Calculated properties

## Mg_6 cluster adsorbed on the α-cristobalite SiO₂(101) surface at a coverage of 4.9 single silanols/nm², not reacted with the substrate
rev-vdW-DF2 results
remark: the same calculation in r2SCAN+rVV10 missed its lab check; may include a change of the surface itself; the flat form isn't level
energy of the non-flat (heaped or upright) geometry referenced to the flat-lying geometry: -0.61 eV

## 6-atom Bi cluster on β-Si₃N₄(10-10) with 4.5 NH₂ and 4.5 NH per nm², not reacted with the substrate
HSE06+D3(BJ)//r²SCAN+rVV10 results
remark: the same calculation in r2SCAN+rVV10 missed its lab check
energy of the non-flat (heaped or upright) geometry referenced to the flat-lying geometry: -1.73 eV